DFT results

compound	system	functional	remark	result
isolated neutral Be–Ne atom pair	lowest electronic state found, head-on collision, by centre-of-mass energy	scalar-relativistic r²SCAN	not checked against measurements	distance of closest approach (at 1 eV) 1.734 Å; distance of closest approach (at 3 eV) 1.263 Å; distance of closest approach (at 10 eV) 0.982 Å; distance of closest approach (at 30 eV) 0.777 Å; distance of closest approach (at 100 eV) 0.565 Å; distance of closest approach (at 300 eV) 0.3633 Å
alpha-quartz silicon(IV) oxide	Fe in an interstitial position, in the lowest form on its migration path	DD-r²SCAN	not checked against measurements	relaxation volume (charge +2, Fermi level at the valence band top) 4.3 Å³; relaxation volume (charge +2, Fermi level at the conduction band bottom) 45.7 Å³
amorphous-phase InGaZnO4	Ga atom (bonded to 5 O at 1.86 to 2.11 Å), defect-free, quenched sample 6	r2SCAN	such values missed their lab check; a learned potential made the glass	quadrupole coupling C_Q of ⁷¹Ga 21.8 MHz; field-gradient asymmetry η 0.22
reaction Nb(CH3O)5(g) + Si2H6(g) → NbSi2(s) + 5 CO(g) + 21/2 H2(g)	-	rev-vdW-DF2	this method missed its lab check, putting depositions too far uphill	electronic reaction energy 9.09 eV; reaction free energy with each gas at 1 bar (200 °C) -0.91 eV; reaction free energy with each gas at 1 bar (300 °C) -2.58 eV; reaction free energy with each gas at 1 bar (400 °C) -4.27 eV
Ru(cyclo[CCHCHCHCHCH])(tmm) adsorbed on Ru(0001)	tmm: trimethylenemethane	rev-vdW-DF2	-	net Bader charge on the adsorbate -0.92 e; work function change on adsorption (one adsorbate per 1.59 nm²) -1.03 eV; highest harmonic wavenumber of the adsorbate 3061 cm-1
clean Ge(001)-(2×1)	reaction Si2H6(g) → Si2H5* + H* (dissociative adsorption; Si2H5 goes to the Ge atom and H to the Ga atom) at the two atoms of one dimer (bare Ge and bare Ga), 2.56 nm² cell	rev-vdW-DF2//r²SCAN+rVV10	not checked against measurements	adsorption energy before reaction (negative if bound) -0.46 eV; reaction energy (from the separated reactants to the product) -0.91 eV
α-quartz germanium oxide	substitutional Al on the Ge site, charge -1	r2SCAN	such values missed their lab check	initial-state O 1s binding-energy shift from the perfect crystal (mean over 2 atoms 1.7 Å from the defect's centre) -1.86 eV; initial-state O 1s binding-energy shift from the perfect crystal (mean over 2 atoms 1.8 Å from the defect's centre) -1.88 eV; initial-state Ge 2p binding-energy shift from the perfect crystal (mean over 4 atoms 3.1 Å from the defect's centre) -0.96 eV; initial-state O 1s binding-energy shift from the perfect crystal (mean over 2 atoms 3.4 Å from the defect's centre, the lower in value of 2 sorts there) -0.75 eV; initial-state O 1s binding-energy shift from the perfect crystal (mean over 2 atoms 3.4 Å from the defect's centre, the higher in value of 2 sorts there) -0.57 eV; initial-state O 1s binding-energy shift from the perfect crystal (mean over 2 atoms 3.7 Å from the defect's centre) -0.69 eV
C15 ZrMo2	averaged over orientations, single crystal with fully diffuse surfaces	PBEsol + a Boltzmann size-effect model	not checked against measurements; its bulk resistivity comes from a calculation that missed its lab check	thin-film resistivity at 295 K (5 nm thick) 23.3 μΩ cm; thin-film resistivity at 295 K (10 nm thick) 18.0 μΩ cm; thin-film resistivity at 295 K (20 nm thick) 15.2 μΩ cm; thin-film resistivity at 295 K (50 nm thick) 13.5 μΩ cm
bixbyite indium sesquioxide	substitutional As on the In site, S6-symmetric In site, charge +2, no free-carrier scattering, 1e20 defects/cm³	r²SCAN + T-matrix and Boltzmann transport	this method missed its lab check on dopants that give free carriers	lattice thermal conductivity at 300 K (with only the defect's mass change) 13.2 W/(m K)
amorphous In-Ga-Zn oxide (In:Ga:Zn = 5:1:6)	O atom (bonded to 2 In and 2 Zn; 2.94 Å from the defect) at an O vacancy holding one H (charge -1; as H on metal; the missing O was bonded to 3 In; nearest metals In at 1.9 Å, In at 2.2 Å, In at 2.4 Å, In at 2.5 Å and Ga at 3.6 Å)	HSE06 on r²SCAN geometries	such values missed their lab check; a learned potential made the glass; it may ionize in a larger cell; metals trap two of the electrons, and in HSE06 such forms are almost never as stable as charge +1; includes a lasting rearrangement of the glass	quadrupole coupling C_Q of ¹⁷O -1.48 MHz
B1-phase GaN with Er occupying 25% of cation sites	stress-free, one quasi-random Ga36Er12N48 cell	HSE06 on r²SCAN+rVV10 geometries	the same calculation in r2SCAN+rVV10 missed its lab check	energy relative to the wurtzite phase 587.0 meV per formula unit
transformation of V(O)(OH)2(OV(O)(OH)2) into V(O)Cl(OH)2 and V(O)(OH)3 by reaction with HCl under aqueous conditions	undissociated molecules at 1 mol/L in pure water, no explicit solvent	ωB97M-V/C-PCM//B3LYP-D4	checked against only a few measurements	Gibbs energy of reaction at 25 °C -13.0 kJ/mol
one HF molecule interacting with a free-standing graphene sheet with a ring hexavacancy whose 6 edge atoms are each bonded to one H atom	-	rev-vdW-DF2 on r²SCAN+rVV10 geometries	r2SCAN+rVV10 missed its lab check on the few such cases measured	adsorption energy (in its physisorption well, negative if bound) -0.198 eV
the aqueous reaction Si(OH)2(CH3)(OSiH3) + NH3 → Si(OH)2(CH3)(NH2) + SiH3(OH)	undissociated molecules at 1 mol/L in pure water, no explicit solvent	LC-ωPBE-D3(BJ)/SMD//B3LYP-D4	checked against only a few measurements	Gibbs energy of reaction at 25 °C 52.8 kJ/mol
adsorbate-free Pt(111)	N atom (in C2H6N; bonded to 2 C, and to 2 Pt of the surface) of the adsorbed product of the step SiMe3(NMe2) → SiMe3* + NMe2*, coverage 0.94 per nm²	r²SCAN ΔSCF on r²SCAN+rVV10 geometries	its lab check passed, but had no case like this; the program warned about the relaxation's electronic state; the product may have lower forms	core-level N 1s binding energy (from the Fermi level, calibrated to one measured line) 398.49 eV
CH3C(a) → CH3(a) + C(a), Al3Sc(111), Al/Sc termination	-	harmonic transition-state theory on RPBE//rev-vdW-DF2	-	log10 of the forward rate constant in s⁻¹ (200 °C) -5.2; log10 of the forward rate constant in s⁻¹ (300 °C) -1.9; log10 of the forward rate constant in s⁻¹ (400 °C) 0.5